calcium cadmium selenide (CaCdSe2) in P-4m2; ensemble Monte Carlo (on r2SCAN's valleys corrected by HSE06); mean velocity of electrons over their first 50 nm at 100 kV/cm: 1.79 10⁷ cm/s; drift velocity of electrons at 100 kV/cm: 1.19 10⁷ cm/s
PbBrCl in Pnma; r2SCAN+rVV10; density: 6.58 g/cm³; energy above competing phases: -18 meV/atom; cohesive energy: 3.24 eV/atom
cadmium tin arsenide (CdSn2As2) in R-3m; r2SCAN; volume: 24.7 Å³/atom
ScAgIn2 in P4/mmm; r2SCAN, from the optical spectrum; plasma energy of the free electrons: 5.75 eV
Ba2OTe in P4/nmm; r2SCAN+rVV10; formation energy: -2.26 eV/atom
CdSb2F8 in C2/c; optB86b-vdW; density: 5.19 g/cm³; energy above competing phases: 30 meV/atom
Re7Ni9 intermetallic in I4/mmm; r2SCAN+DMFT at 600 K with a fixed double counting (remark: with mostly assumed scattering); paramagnet's electronic thermal conductivity at 600 K by DMFT: 48.1 W/(m K)
Ca2LaAuF8 in I4/mmm, (211) surface; r2SCAN (remark: perhaps lowered by a distortion); surface energy: 0.49 J/m2
Y3AsTe3 in P21/m; r2SCAN+rVV10; shear modulus: 28 GPa; Young's modulus: 70 GPa
kappa-phase Hf9W4S; r2SCAN, for the best-conducting or the mean polarisation (remark: above a zero of ε1 at 0.60 eV that is too damped to count); energy of the lowest plasmon for the best-conducting or the mean polarisation: 20.62 eV
calcium bismuth oxide (CaBi4O9) in Cmc21; HSE06 (remark: with spin-orbit coupling); energy above competing phases: 39 meV/atom
Si3N4 in P63/m, temperature: 300, grain: 20; Boltzmann equation in PET-MAD, on a structure that the potential relaxed and DFT didn't; mean lattice thermal conductivity at 300 K by the Boltzmann equation in a learned potential: 165.04 W/(m K); lattice thermal conductivity in its best direction at 300 K by the Boltzmann equation in a learned potential: 273.37 W/(m K); lattice thermal conductivity in its worst direction at 300 K by the Boltzmann equation in a learned potential: 110.88 W/(m K); ratio of the best direction's lattice thermal conductivity to the worst's at 300 K by the Boltzmann equation in a learned potential: 2.47; mean lattice thermal conductivity with one isotope of each element at 300 K by the Boltzmann equation in a learned potential: 173.33 W/(m K); mean width of the phonons, as a share of their frequency, at 300 K by the Boltzmann equation in a learned potential: 0.20 % [observed: Si3N4 (phase not stated): thermal conductivity 30 W/(m K) (bulk material)]
Fe2NiB in I-4; r2SCAN; bulk modulus: 217 GPa
cobalt manganese oxide (Co2Mn3O8) in Pmn21; r2SCAN; largest atomic moment: 2.49 μB; magnetisation: 0.27 T; lead of parallel spins over the best other order: -93 meV per magnetic atom
Mg4Mo2O9 in C2/c; r2SCAN+U; volume: 10.6 Å³/atom
Li3Ir2In3 intermetallic in R3m, (01-15) slab; r2SCAN+rVV10; surface energy: 1.26 J/m2
Ag2MgGeS4 in I-4; AMSET without the carriers' screening of phonons (r2SCAN's bands fitted to HSE06's, with spin-orbit coupling); share of polar phonons in the pure crystal's scattering of electrons at 600 K: 91 %; ratio of the best axis's peak power factor with electrons at 600 K by AMSET to the worst axis's at that doping: 1.0; peak power factor with electrons at 600 K by AMSET along the best axis: 4.0 μW/(cm K²); conductivity with 10¹⁹ electrons per cm³ at 600 K by AMSET: 82 S/cm; mobility with 10¹⁹ electrons per cm³ at 600 K by AMSET: 51 cm²/(V s)
Na3SbO4 in P2/c; r2SCAN+rVV10; lattice thermal conductivity in its best direction at 300 K by the Boltzmann equation in r2SCAN: 4.75 W/(m K)
Pr3Cu4Sn4 in Immm; r2SCAN; resistivity at 300 K: 25.8 μΩ cm
ordered Hf0.5Zr0.5TiSb in I4mm; r2SCAN; density: 8.25 g/cm³; energy above competing phases: 4 meV/atom; cohesive energy: 5.07 eV/atom; states at Fermi level: 0.50 per eV per atom
In2SiTe6 in C2/c; r2SCAN+rVV10; formation energy: -0.16 eV/atom
CdGaAsS in Pmn21; r2SCAN+rVV10; formation energy: -0.60 eV/atom
Ag2CdGeTe4 in I-4; a fit to the RPA's screening (on r2SCAN's bands); inverse range of the screening: 1.13 Å⁻¹
CuPt-ordered GaAs0.5P0.5 in R3m; r2SCAN; formation energy: -0.48 eV/atom